Calculated properties

According to rev-vdW-DF2, substitutional W replacing one Ti atom at a depth of 2.2 Å beneath the TiN(100) surface has a W–Ti NN distance of 2.89 Å. At the RPBE//r2SCAN+rVV10 level, the removal of one surface atom as SiH4(g) on Si(111) terminated with 1 ML H (one per top Si atom) and carrying an extra 3.5 H/nm² (1.15 nm² surface cell) (remark: not checked against measurements; a rebuilt layer, which a real surface needn't reach; an upper bound) shows a removal energy at the easiest site found, with any ligands taken from the surface of 1.35 eV. According to r2SCAN with HSE06 band edges, the Pd_i defect in ordered In0.5Al0.5P [P-4m2, tetragonal] (best-case growth conditions for incorporation, μ_Pd = -0.79 eV with the elemental standard state as zero) (remark: a lower state may be missing; not checked against measurements) has a formation energy at the VBM for charge state +1 of 1.29 eV, a formation energy at the VBM for charge state 0 of 1.51 eV and a formation energy for EF in the middle of the band gap of 1.51 eV. At the PBEsol level, the band of the Pt-O stretch of O bonded to Pt and Ru (mixed with the symmetric Pt-O stretch of O bonded to three Pt; 2 modes per cell) at the reacting site after the step RuO4 → RuO3* + O* on clean Pt(111) (cell area 1.1 nm²) (remark: such values missed their lab check in r2SCAN+rVV10; the product may have lower forms) shows an intensity-weighted mean harmonic frequency of 444 cm⁻¹. At the PBEsol level, rock-salt MgO with 2 Al and 2 Li on Mg sites in a 16-formula-unit supercell (lowest-energy arrangement found, stress-free, space group P4/mmm, pseudocubic axes with a ≤ b ≤ c, single domain at 0 K, clamped strain) (remark: not checked against measurements; r2SCAN+rVV10 misses the rise in permittivity seen in real (Be,Mg)O films) shows a dielectric constant along a between fields of ±1 MV/cm of 17.1, a polarization change ΔP along a under an applied field of 1 MV/cm of 1.43 μC/cm2 and an energy storage density at 1 MV/cm along the a axis of 0.71 J/cm³. At the r2SCAN-D4//ωB97X-D3(BJ) level, the gas-phase oxidative addition Ir(EtCp)(CO) + CH3OH → IrH(CH3O)(EtCp)(CO) (remark: the same calculation in ωB97M-V missed its lab check on activation energies; strong spin-orbit coupling is left out) shows a singlet TS enthalpy relative to isolated reactants (T = 298 K) of -53.4 kJ/mol. According to r2SCAN+rVV10, Sr-doped antipolar orthorhombic Pbca Hf0.5Zr0.5O2 with 6.25% Sr on the cation sites and 3.12% charge-compensating O vacancies on the O sites (in-plane cell vectors of the polar phase's (111) plane scaled by 0% biaxial strain, own orientation of lowest energy, one special quasi-random Hf15Zr15Sr2O62 cell) has a mean atomic charge of Sr from Bader analysis of 1.60 e, a mean atomic charge of Hf from Bader analysis of 2.72 e, a mean atomic charge of Zr from Bader analysis of 2.68 e and a mean atomic charge of O from Bader analysis of -1.36 e. According to PBEsol (partly with r2SCAN force constants) + T-matrix and Boltzmann transport, the Ni_i defect in baddeleyite (ZrO2) (charge state +2, free-carrier scattering neglected, defect concentration 1 × 10²⁰ cm⁻³, directionally averaged) (remark: the same calculation in r2SCAN missed its lab check on dopants that give free carriers; the defect's scattering is probably a little low; the host's anharmonic force constants fit less well than usual) has a relative lowering of the 300 K lattice thermal conductivity of 12 % and an excess thermal resistivity at 300 K of 13 m K/kW. According to RPBE//rev-vdW-DF2, the reaction Si3H8* → SiH3SiH2SiH2* + H* on Si-terminated MnP-type RhSi(011) (axes b < a < c) precovered with 12.6 Si per nm² (1.58 nm² cell) (remark: the search may have missed a lower arrangement of the layer; the clean surface was searched harder than the layer; it binds differently on the clean surface) has a coverage-induced shift of the transition-state energy from its clean-surface value, both relative to the gas phase of 0.53 eV. According to r2SCAN+rVV10, the etch step (*O)SiF3 + F(g) → *O• + SiF4(g) (F• breaking the last Si-O back bond, from the Si side; once the site has reacted with 2 HF) on F-covered α-cristobalite SiO2(101), 4.9 F per nm² (1.63 nm² surface cell) (remark: this method missed its lab check on barriers; a barrierless path may exist; semilocal DFT tends to lower or remove radicals' barriers) has a barrier height measured from the adsorbed state of 0.27 eV, an ETS relative to the separated reactants of 0.03 eV, an Ea,rev (from the adsorbed products) of 1.17 eV and an overall activation energy with desorption included, taken as the largest climb from any state to a later one of 0.41 eV. At the ωB97M-V//ωB97X-D3(BJ) level, the gas-phase addition RuOF4 + H2S → Ru(OH)(SH)F4 (remark: not checked against measurements; spin-contaminated; a far lower saddle may exist) shows a singlet TS enthalpy relative to isolated reactants (T = 298 K) of 141.5 kJ/mol. According to HSE06 on r2SCAN+rVV10 geometries, polar orthorhombic Hf0.25Zr0.75O2 (space group 29) with cation-site Al at 6.25% and compensating O vacancies on 1.56% of the O sublattice (no applied stress, one quasirandom Zr23Hf7Al2O63 supercell, single-domain homogeneous reversal by way of the T phase (P4_2/nmc)) has a computed band gap Eg (at the transition state) of 5.15 eV.